compound  space group  method  result  experiment
Ti4NiGaN2 (titanium nickel gallium nitride)  P-6m2  mTASK  electronic density of states near the Fermi level (within about 0.2 eV) 0.592 states/eV per atom  -
alpha-AgSbS2  C2/c  HSE06@PBE  computed direct band gap 2.317 eV  band gap = 1.7 eV (miargyrite)